Calculated properties

At the DFT-HSE06 level, a Br<sub>O</sub> center in baddeleyite-type HfO<sub>2</sub> (ground-state structure at each charge state q) (remark: the supercell may bias an open shell's anisotropy; not checked against measurements) shows an ε(+1/0) − E<sub>VBM</sub> at ΔV/V = -1.5% (hydrostatic) of 5.280 eV, an ε(+1/0) − E<sub>VBM</sub> at ΔV/V = +1.5% (hydrostatic) of 5.210 eV, a defect level E(+1/0) − E<sub>v</sub>, (001) biaxial strain of -2% of 5.289 eV, a defect level E(+1/0) − E<sub>v</sub>, (001) biaxial strain of +2% of 5.219 eV, a (+1/0) charge transition level above the VBM at -1% strain under uniaxial stress along [100] of 5.288 eV and a (+1/0) charge transition level above the VBM at +1% strain under uniaxial stress along [100] of 5.187 eV.
At the DFT-HSE06 level, an Y<sub>Al</sub> center in α-Al<sub>2</sub>O<sub>3</sub> (ground-state structure at each charge state q) (remark: the supercell may bias an open shell's anisotropy; not checked against measurements) shows an ε(+1/0) − E<sub>VBM</sub> at ΔV/V = -1.5% (hydrostatic) of 0.386 eV, an ε(+1/0) − E<sub>VBM</sub> at ΔV/V = +1.5% (hydrostatic) of 0.441 eV, a defect level E(+1/0) − E<sub>v</sub>, (001) biaxial strain of -2% of 0.395 eV, a defect level E(+1/0) − E<sub>v</sub>, (001) biaxial strain of +2% of 0.307 eV, a thermodynamic transition level (+1/0) relative to the valence band maximum, uniaxial stress along [100] giving -1% strain, energetically preferred orientation of 0.429 eV and a thermodynamic transition level (+1/0) relative to the valence band maximum, uniaxial stress along [100] giving +1% strain, energetically preferred orientation of 0.405 eV.
At the DFT-HSE06 level, a Te<sub>Si</sub> center in c-Si (ground-state structure at each charge state q) shows an ε(+1/0) − E<sub>VBM</sub> at ΔV/V = -1.5% (hydrostatic) of 0.989 eV, an ε(+1/0) − E<sub>VBM</sub> at ΔV/V = +1.5% (hydrostatic) of 1.024 eV, a defect level E(+1/0) − E<sub>v</sub>, (001) biaxial strain of -2% of 0.848 eV, a (+1/0) charge transition level above the VBM at -1% strain under uniaxial stress along [110] of 0.919 eV and a (+1/0) charge transition level above the VBM at +1% strain under uniaxial stress along [110] of 0.961 eV.